Simulation summary

| Compound | Method | Remark | Result |
|---|---|---|---|
| the reaction SiCl2I2* → SiClI2* + Cl* on Si-terminated NiSi2(111) | rev-vdW-DF2 | a lower path, on which other bonds change too, may exist | transition-state Si–Cl bond length for the bond being broken 2.54 Å; abs(ν<sub>imag</sub>) at the TS, rigid slab 159 cm⁻¹; transition-state net Bader charge of the adsorbate -0.56 e; E<sub>ZPE</sub>(TS) − E<sub>ZPE</sub>(IS) -0.05 eV |
| chlorine abstraction by the Si-terminated CoSi<sub>2</sub>(111) surface (SiCl<sub>2</sub>N(C(CH<sub>3</sub>)(NCH(CH<sub>3</sub>)<sub>2</sub>))(CH(CH<sub>3</sub>)<sub>2</sub>)* → SiClN(C(CH<sub>3</sub>)(NCH(CH<sub>3</sub>)<sub>2</sub>))(CH(CH<sub>3</sub>)<sub>2</sub>)* + Cl*) | rev-vdW-DF2 | - | transition-state Si–Cl bond length for the bond being broken 2.68 Å; abs(ν<sub>imag</sub>) at the TS, rigid slab 109 cm⁻¹; transition-state net Bader charge of the adsorbate -0.60 e; E<sub>ZPE</sub>(TS) − E<sub>ZPE</sub>(IS) -0.04 eV |
| the reaction SiClCH2CHCH2* → SiCH2CHCH2* + Cl* on Ni-terminated δ-Ni2Si(100) (axes b < a < c) | rev-vdW-DF2 | - | transition-state Si–Cl bond length for the bond being broken 2.52 Å; abs(ν<sub>imag</sub>) at the TS, rigid slab 31 cm⁻¹; transition-state net Bader charge of the adsorbate -0.05 e; E<sub>ZPE</sub>(TS) − E<sub>ZPE</sub>(IS) -0.02 eV |
| dissociation of adsorbed SiCl<sub>2</sub>(CH<sub>3</sub>)<sub>2</sub> into adsorbed SiCl(CH<sub>3</sub>)<sub>2</sub> and Cl on Ni(111) | rev-vdW-DF2 | further bonds break past the saddle | transition-state Si–Cl bond length for the bond being broken 2.21 Å; abs(ν<sub>imag</sub>) at the TS, rigid slab 109 cm⁻¹; transition-state net Bader charge of the adsorbate -0.11 e; E<sub>ZPE</sub>(TS) − E<sub>ZPE</sub>(IS) -0.01 eV |
| the reaction SiCl3CH2CHCH2* → SiCl2CH2CHCH2* + Cl* on Ni/Si-terminated NiSi(111) | rev-vdW-DF2 | - | transition-state Si–Cl bond length for the bond being broken 2.27 Å; abs(ν<sub>imag</sub>) at the TS, rigid slab 100 cm⁻¹; transition-state net Bader charge of the adsorbate -1.35 e; E<sub>ZPE</sub>(TS) − E<sub>ZPE</sub>(IS) -0.03 eV |
| SiCl_ads + H_ads -> HCl_ads + Si_ads on CoSi(100) (mixed Co/Si-terminated) | rev-vdW-DF2 | - | transition-state Si–Cl bond length for the bond being broken 3.53 Å; chlorine-hydrogen distance in the activated complex (bond being formed) 1.52 Å; abs(ν<sub>imag</sub>) at the TS, rigid slab 681 cm⁻¹; transition-state net Bader charge of the adsorbate -0.05 e; E<sub>ZPE</sub>(TS) − E<sub>ZPE</sub>(IS) -0.08 eV |